First-principles data

rocksalt calcia (No. 225), (110) plane strained biaxially by -3.6%, remaining dimensions unchanged
functional: rigid-ion Morse (force field)
elastic strain energy: 35.02 meV atom⁻¹
half-trace of the in-plane stress tensor (compression negative): -12.64 GPa

orthorhombic Ru4NiCu3Al8 (No. 38)
functional: WC
theoretical energy gap: 0.00 eV

tetragonal LuNb2Al4 (No. 139), +3% (001) biaxial strain
functional: vdW-DF2
volume: 19.8 Å³/atom

monoclinic Pd3Co2In2 (No. 12)
functional: DFT-LDA
net magnetic moment μ: 0.43 μ_B/atom

orthorhombic V2NiAl2B2 (No. 65), -2% (001) biaxial strain
functional: DFT (PBEsol)
volume: 10.3 Å³/atom

cubic Ge7C (No. 215)
functional: r2SCAN meta-GGA
volume: 19.8 Å³/atom

BaMn2NP (Cmcm), at 5 GPa
functional: DFT (PBEsol)
remark: not the ground state
unit-cell parameter a: 4.035 angstrom
b: 10.50 angstrom
c: 6.600 angstrom
ρ: 6.939 g/cm³
average nearest-neighbor distance: 2.079 angstrom
minimum first-shell distance around N: 1.793 angstrom

orthorhombic Zr2IrSi2 (No. 71)
functional: RPA@r²SCAN
enthalpy of formation: -1.01 eV per atom

Cu3Au-type Mn3Ge
functional: r2SCAN meta-GGA
volume: 13.5 Å³/atom

triclinic GaAlBAs2P (No. 1), P1 ordered phase, 56% dissimilar pairs
functional: r2SCAN meta-GGA
volume: 18.8 Å³/atom

orthorhombic Fe3Co2PdNi6 (No. 25)
functional: MACE-MPA-0 (machine-learned potential)
VRH shear modulus G: 93.05 GPa
Hill-averaged Young's modulus: 240.8 GPa
Poisson's ratio ν_H in the Hill approximation: 0.294
longitudinal acoustic velocity (polycrystalline average): 6.008 km/s
v_t (polycrystal): 3.247 km/s
Debye temperature (elastic): 475.7 K

tetragonal Na3TaSe4 (No. 121)
functional: r2SCAN meta-GGA
remark: doubtful: two programs disagree under PBEsol
hole effective mass (harmonic mean over directions): 1.808 m₀